First-principles data

ordered KAlSe0.5S0.5Te (C2) was studied in AM05 (remark: doubtful: it includes the strain energy of another functional's geometry), where its ΔH_mix relative to KAlSTe (I212121) and KAlSeTe (I212121) equals -1.286 meV per atom.